{"formula": "In₃N₂P", "sg": "Cc, #9", "case": "Ge atom occupying a P lattice site (Ge_{P}), 1-in-6 replacement", "xc": "SevenNet-l3i5 (machine-learned potential)", "substitution energy [eV]": 1.2}
{"formula": "TaRh3", "sg": "P63/mmc", "case": "(0001) surface, 11.0 Å film", "xc": "r2SCAN+SOC", "surface energy [J/m2]": 2.6}